DFT results

Ru in P6_3/mmc, ordered alloy with Be substituting for 1 of 16 Ru atoms, cell formula Ru15Be, SG P-6m2, charge 0, tensile axis [0001], other σ_ij = 0
functional: r2SCAN
remark: run without spin, though a magnetic state lies lower at the highest stress
transverse strain along [2-1-10] at 15% tensile strain: -2.9 %
transverse strain along [2-1-10] at 17.5% tensile strain: -3.3 %